Computed values

compound; space group; theory; result
AuCrGeSe3; Cmcm; r2SCAN shifted to the HSE06 gap; "refractive index at 589 nm (along a) 4.84; refractive index at 589 nm (along b) 4.56; refractive index at 589 nm (along c) 5.05"
RbNaZn2F6; P4/mmm; r2SCAN shifted to the HSE06 gap; "onset of direct absorption at 1 per μm 8.21 eV; calculated onset above band gap 2.12 eV; onset of direct absorption at 10 per μm 8.38 eV; direct absorption at 589 nm 0.00 per μm; efficiency of an ideal solar cell 0.5 μm thick by direct absorption 0.0 %"
C12H9Cl4NO; P-1; HSE06; "calculated least direct gap 4.47 eV; calculated band gap with spin-orbit coupling 4.47 eV"
Ru2HfSb; P4/mmm; r2SCAN; states at the Fermi level 0.36 per eV per atom